First-principles data

We ran ωB97M-V/SMD//B3LYP-D4 with no outer waters on aqueous-phase [Ni(C2H3N3)2(H2O)4]2+ (octahedral, triplet, ligand bound by 2 ring N, protonated at ring N ×2; ligand, in any protonation state: 1,2,4-triazole) and found that its Wiberg bond order from Ni to the ligand's ring N is 0.22 and its Wiberg bond order from Ni to water is 0.15.

We ran ωB97M-V/SMD//B3LYP-D4 with no outer waters on the water-solvated [Ni(CH2N5)(OH)(H2O)4] complex (octahedral, triplet, ligand bound by 1 ring N; ligand, in any protonation state: 5-aminotetrazolate) and found that its Wiberg bond order from Ni to the ligand's ring N is 0.21, its Wiberg bond order from Ni to hydroxide is 0.28 and its Wiberg bond order from Ni to water is 0.14.